Calculated properties

compound & symmetry & theory & result \\
\hline
ZnSb2O3Cl2 & Pnma & r2SCAN+rVV10 & per-atom electron population of the occupied Zn(3d) states 10; mean energy of the filled zinc 3d states measured from the valence band edge -4.93 eV; per-atom electron population of the occupied Sb(5s) states 1.6; mean energy of the filled antimony 5s states measured from the valence band edge -5.50 eV; per-atom electron population of the occupied Sb(5p) states 1.5; mean energy of the filled antimony 5p states measured from the valence band edge -3.09 eV \\
SrAuGa3 & I4mm & r²SCAN & per-atom electron population of the occupied Au(5d) states 9.6; gold 5d band centre (filled states only, Fermi level at zero) -5.18 eV; per-atom electron population of the occupied Ga(4s) states 1.2; gallium 4s band centre (filled states only, Fermi level at zero) -6.30 eV; per-atom electron population of the occupied Ga(4p) states 2.3; gallium 4p band centre (filled states only, Fermi level at zero) -3.20 eV \\
In4Ga5 & I4/mmm & r²SCAN & per-atom electron population of the occupied Ga(4p) states 1.8; gallium 4p band centre (filled states only, Fermi level at zero) -3.87 eV \\
YAg5S4 & Immm & r²SCAN & per-atom electron population of the occupied Ag(4d) states 9.8; mean energy of the filled silver 4d states measured from the valence band edge -3.78 eV; per-atom electron population of the occupied Y(4d) states 1.8; per-atom electron population of the occupied S(3p) states 4.9; mean energy of the filled sulfur 3p states measured from the valence band edge -3.35 eV \\
Cs3GdP2S8 & P21 & r2SCAN+rVV10 & per-atom electron population of the occupied Cs(5p) states 6.0; mean energy of the filled cesium 5p states measured from the valence band edge -7.62 eV; per-atom electron population of the occupied Gd(5d) states 1.8; per-atom electron population of the occupied Gd(4f) states 7.1; mean energy of the filled gadolinium 4f states measured from the valence band edge -4.56 eV; per-atom electron population of the occupied P(3p) states 2.8 \\
C4H8N2O5 & Pnma & r2SCAN+rVV10 & per-atom electron population of the occupied C(2p) states 2.2; mean energy of the filled carbon 2p states measured from the valence band edge -5.59 eV; per-atom electron population of the occupied H(1s) states 0.5; mean energy of the filled hydrogen 1s states measured from the valence band edge -6.13 eV; per-atom electron population of the occupied O(2p) states 4.8; mean energy of the filled oxygen 2p states measured from the valence band edge -2.85 eV \\
TlZr2TaO8 & Cmmm & r²SCAN & per-atom electron population of the occupied Tl(6s) states 0.7; mean energy of the filled thallium 6s states measured from the valence band edge -5.63 eV; per-atom electron population of the occupied Tl(6p) states 0.7; mean energy of the filled thallium 6p states measured from the valence band edge -3.39 eV; per-atom electron population of the occupied Zr(4d) states 1.7; mean energy of the filled zirconium 4d states measured from the valence band edge -3.26 eV \\
C14H10CdO6 & P2/c & r2SCAN+rVV10 & per-atom electron population of the occupied O(2p) states 4.8; mean energy of the filled oxygen 2p states measured from the valence band edge -3.90 eV \\